HSE06 gives Ca on Hf's site next to Y on Hf's site in monoclinic HfO2 (space group P21/c) a metastable (2-/3-) level relative to the valence band maximum of 1.22 eV and a metastable (2-/3-) level's depth below the conduction band minimum of 4.46 eV.